ZrSi2-type LuGe2: theory against experiment

Band gap: calculated: r2SCAN 0.00 eV; r2SCAN+rVV10 0.00 eV; PBEsol 0.00 eV | lab: 0 eV (ZrSi2 type, a metal, no gap)